Computed values

[r²SCAN] La14SrY (space group P4/mmm, tetragonal): log moment slope with log volume = 1.52, hydrostatic bulk modulus = 22.4 GPa